transition-state theory on optB88-vdW//r2SCAN+rVV10 gives the reaction O-H* + Si(NCO)4 → O-Si(NCO)3* + HNCO at a full inhibitor layer of (dimethylamino)trimethylsilane (bound by SiMe3(NMe2) + H* → SiC3H9* + C2H7N; 2.8 per nm²), less one molecule per cell, on amorphous SiO2 with 4.1 OH per nm² (1.45 nm² cell, gas at 10 Pa) (remark: not checked against measurements; one patch of a glass that a learned potential made; the slab has a lower form; with estimated vibrations) an Ea(from adsorbed state, 250 °C) in the Arrhenius rate law of 1.52 eV, a log10 k_fwd (k_fwd in s⁻¹, adsorbed reactant) at 250 °C of -3.5, a log10 of the reverse rate constant in s⁻¹ at 250 °C of -1.5, a log10 of the desorption rate constant of the gaseous product in s⁻¹ at 250 °C of 12.8 and a log10 of the reactive sticking probability at 250 °C of -11.7.
transition-state theory on rev-vdW-DF2//r2SCAN+rVV10 gives the reaction Hf(NO3)4 → Hf(NO3)3* + NO3* at a full inhibitor layer of (dimethylamino)trimethylsilane (bound by SiMe3(NMe2) + H* → SiC3H9* + C2H7N; 2.5 per nm²) on amorphous HfO2 with 6.7 OH per nm² (1.19 nm² cell, gas at 10 Pa) (remark: not checked against measurements; from a constrained structure, not a true saddle; one patch of a glass that a learned potential made; the top may be a constrained point on the way into the layer; the top of the way in, as none of the reaction's own was located; with estimated vibrations) an Ea(from adsorbed state, 250 °C) in the Arrhenius rate law of 0.80 eV, a log10 k_fwd (k_fwd in s⁻¹, adsorbed reactant) at 250 °C of 2.4, a log10 of the reverse rate constant in s⁻¹ at 250 °C of 6.2 and a log10 of the gross forward rate per site in s⁻¹ at 250 °C, not corrected for the reverse reaction of -6.9.
transition-state theory on r2SCAN+rVV10 gives the reaction [C4H3S]* + Mo(CO)6 → [C4H3S]Mo(CO)5* + CO at a full inhibitor layer of thiophene (bound by thiophene → C4H3S* + ½ H2; 3.9 per nm²), less one molecule per cell, on pristine (100) surface of TiN (lateral cell area 1.78 nm², under 10 Pa of gas) (remark: not checked against measurements; from a constrained structure, not a true saddle; with estimated vibrations) an Ea(from adsorbed state, 250 °C) in the Arrhenius rate law of 1.88 eV, a log₁₀ of the Arrhenius prefactor for the surface reaction starting from the adsorbed state, in s⁻¹, at 250 °C of 13.1, a log10 k_fwd (k_fwd in s⁻¹, adsorbed reactant) at 250 °C of -5.0 and a log10 of the reactive sticking probability at 250 °C of -13.2.
transition-state theory on rev-vdW-DF2//r2SCAN+rVV10 gives the reaction HfCp2Cl2 → C10H9Cl2Hf* + H* (by C-H scission; HfCp2Cl2 = dichlorobis(cyclopentadienyl)hafnium) at a full inhibitor layer of aniline (bound by aniline → C6H6N* + ½ H2; 2.7 per nm²) on bare tungsten(110) (lateral cell area 1.48 nm², under 10 Pa of gas) (remark: not checked against measurements; with estimated vibrations) an Ea(from adsorbed state, 250 °C) in the Arrhenius rate law of 1.55 eV, a log10 k_fwd (k_fwd in s⁻¹, adsorbed reactant) at 250 °C of -2.9, a log10 of the reverse rate constant in s⁻¹ at 250 °C of 2.4 and a log10 of the reactive sticking probability at 250 °C of -14.1.
transition-state theory on optB88-vdW//r2SCAN+rVV10 predicts that the reaction Ru(tmm)(CO)3 → C7H5O3Ru* + H* (by C-H scission; Ru(tmm)(CO)3 = tricarbonyl(trimethylenemethane)ruthenium) at a full inhibitor layer of butanoic acid (bound by nPrCOOH → C4H7O2* + ½ H2; 6.3 per nm²), less one molecule per cell, on bare ruthenium(0001) (lateral cell area 1.57 nm², under 10 Pa of gas) (remark: not checked against measurements; from a constrained structure, not a true saddle; the inhibitors move aside, over an unknown barrier; the top may be a constrained point on the way into the layer; with estimated vibrations) has an Ea(from adsorbed state, 250 °C) in the Arrhenius rate law of 2.01 eV, a log10 k_fwd (k_fwd in s⁻¹, adsorbed reactant) at 250 °C of -7.3, a log10 of the reverse rate constant in s⁻¹ at 250 °C of 5.9 and a log10 of the reactive sticking probability at 250 °C of -21.4.
transition-state theory on rev-vdW-DF2//r2SCAN+rVV10 gives the reaction SiH2(NEt2)2 → C8H21N2Si* + H* (by C-H scission; SiH2(NEt2)2 = bis(diethylamino)silane) at a full inhibitor layer of butanethiol (bound by BuSH → C4H9S* + ½ H2; 6.1 per nm²), less one molecule per cell, on bare copper(111) (lateral cell area 1.48 nm², under 10 Pa of gas) (remark: not checked against measurements; an unconfirmed saddle; with estimated vibrations) an Ea(from adsorbed state, 250 °C) in the Arrhenius rate law of 2.33 eV, a log10 k_fwd (k_fwd in s⁻¹, adsorbed reactant) at 250 °C of -10.2, a log10 of the reverse rate constant in s⁻¹ at 250 °C of 9.0 and a log10 of the reactive sticking probability at 250 °C of -24.7.